First-principles data

Within optB88-vdW//r2SCAN+rVV10, 2,2,6,6-tetramethyl-3,5-heptanedione (enol) adsorbed on bare ruthenium(0001) (in-plane cell area 1.57 nm²) (remark: not checked against measurements) is found to have an adsorption energy for molecular (undissociated) adsorption, negative if favorable of -1.85 eV. Within ωB97M-V//r2SCAN+rVV10, ethanol adsorbed on β-Si3N4(0001) with 6.0 OH and 6.0 NH per nm² (1.50 nm² cell) (remark: not checked against measurements; the slab has a lower form) is found to have an adsorption energy for molecular (undissociated) adsorption, negative if favorable of -0.76 eV. (cyclopentadienyl)trimethoxohafnium adsorbed on Cu2O(100) with 5.6 bridging OH/nm² (model of native copper oxide) (in-plane cell area 1.43 nm²) was studied in rev-vdW-DF2//r2SCAN+rVV10 (remark: not checked against measurements), where its adsorption energy for molecular (undissociated) adsorption, negative if favorable equals -0.92 eV. Tetrakis(dimethylamido)hafnium adsorbed on a full inhibitor layer of ethanethiol (bound by EtSH → C2H5S* + ½ H2; 6.1 per nm²), less one molecule per cell, on bare copper(111) (in-plane cell area 1.48 nm²) was studied in r2SCAN+rVV10 (remark: not checked against measurements), where its adsorption energy for molecular (undissociated) adsorption, negative if favorable equals -0.78 eV. H2 adsorbed on a full inhibitor layer of pivalic acid (bound by tBuCOOH + OH* → C5H9O2* + H2O; 2.8 per nm²) on amorphous SiO2 with 4.1 OH per 100 Å² of surface (in-plane cell area 1.45 nm²) was studied in HSE06-D3(BJ)//r2SCAN+rVV10 (remark: r2SCAN+rVV10 missed its lab check on layers' densities and losses; one patch of a glass that a learned potential made; the slab has a lower form), where its adsorption energy for molecular (undissociated) adsorption, negative if favorable equals -0.13 eV. Tetrakis(dimethylamido)hafnium adsorbed on a full inhibitor layer of (diethylamino)trimethylsilane (bound by SiMe3(NEt2) → SiC7H18N* + ½ H2; 2.0 per nm²) on bare W(110) (1.48 nm² cell) was studied in optB88-vdW//r2SCAN+rVV10 (remark: not checked against measurements; its electronic state is in doubt), where its adsorption energy for molecular (undissociated) adsorption, negative if favorable equals -1.03 eV. Hexafluoroacetylacetone (enol) adsorbed on bare molybdenum(110) (in-plane cell area 1.12 nm²) was studied in RPBE//r2SCAN+rVV10 (remark: not checked against measurements), where its adsorption energy for molecular (undissociated) adsorption, negative if favorable equals -1.05 eV. Within rev-vdW-DF2//r2SCAN+rVV10, bis(cyclopentadienyl)ruthenium adsorbed on AlN(0001), with NH2 on three in four of the top Al atoms and NH3 on the rest (1.00 nm² cell) (remark: not checked against measurements; the polar slab has an unscreened field) is found to have an adsorption energy for molecular (undissociated) adsorption, negative if favorable of -0.47 eV.